Calculated properties

Compound  Space group  Case  Theory  Result
Pb$_{3}$Si$_{3}$N$_{8}$  Pm, no. 6  -  PET-MAD-S 1.6 (machine-learned potential)  lowest optical phonon at the zone centre (negative if imaginary) -67.50 cm⁻¹
Cd2Zn3Te5  R3m  -  Stillinger-Weber (force field)  lowest optical phonon at the zone centre (negative if imaginary) 28.63 cm⁻¹
barium sulphide (BaS)  P6$_{3}$/mmc, no. 194  +2.4% [1$\bar{1}$00] uniaxial strain, lateral dimensions fixed  PET-OMat-S (machine-learned potential)  lowest optical phonon at the zone centre (negative if imaginary) 38.21 cm⁻¹
Eu2InAl3  R-3m  -  MACE-MPA-0 (machine-learned potential)  lowest optical phonon at the zone centre (negative if imaginary) 87.58 cm⁻¹
lithium gallium sulfide (LiGaS$_{2}$)  P3m1, no. 156  -  PET-MAD-S 1.6 (machine-learned potential)  lowest optical phonon at the zone centre (negative if imaginary) 79.26 cm⁻¹
Hg$_{3}$S$_{2}$Se  P3m1, no. 156  P = 4 GPa  Stillinger-Weber (force field)  lowest optical phonon at the zone centre (negative if imaginary) 41.91 cm⁻¹
PbSi$_{3}$C$_{4}$  P3m1, no. 156  under uniaxial strain of -0.75% in the [11$\bar{2}$0] direction  PBE  lowest optical phonon at the zone centre (negative if imaginary) 90.08 cm⁻¹
hcp scandium  P6$_{3}$/mmc, no. 194  -  PET-OMAD-S (machine-learned potential)  lowest optical phonon at the zone centre (negative if imaginary) 135.3 cm⁻¹
indium monoselenide (InSe)  -  sheet, biaxially strained in plane by +3%  LDA  lowest optical phonon at the zone centre (negative if imaginary) 68.49 cm⁻¹
wurtzite cadmium selenide  P6$_{3}$mc, no. 186  -  SevenNet-0 (machine-learned potential)  lowest optical phonon at the zone centre (negative if imaginary) 35.38 cm⁻¹
RbOs$_{2}$S$_{6}$  Fd$\bar{3}$m, no. 227  -  PET-OMat-S (machine-learned potential)  lowest optical phonon at the zone centre (negative if imaginary) -125.7 cm⁻¹
KNa2PS4  I-42m  -  PBE  lowest optical phonon at the zone centre (negative if imaginary) 67.69 cm⁻¹; mean electronic relative permittivity 3.538; long-wavelength refractive index (mean over directions) 1.881; birefringence (extraordinary less ordinary index) 0.000